Calculated properties

Formula  System  Theory  Remark  Result
H-covered 4H-SiC(000$\bar{1}$) with bilayer steps, apart from the reacting sites  reaction SiH3CH3(g) → SiH2CH3* + H* (dissociative adsorption) at two neighbouring atoms of a step's edge (bare Si and bare Si), 2.62 nm² supercell  ωB97M-V//r2SCAN+rVV10  r2SCAN+rVV10 missed its lab check on barriers; a barrierless path may exist; a spin crossing wasn't calculated; a structure isn't fully relaxed; its electronic state is in doubt  apparent activation energy (TS relative to the separated reactants) -0.18 eV
amorphous InGaZnO$_{4}$ quenched at 270 K/ps  O atom (bonded to 2 Ga and 1 Zn; 3.69 Å from the defect) at interstitial H (charge +1; as a hydroxyl; nearest metals Ga at 2.5 Å, In at 2.7 Å, Zn at 3.0 Å, In at 3.2 Å and Ga at 3.6 Å)  r²SCAN  such values missed their lab check; a learned potential made the glass  ¹⁷O quadrupole coupling constant (C_Q) 4.59 MHz; η (EFG) 0.36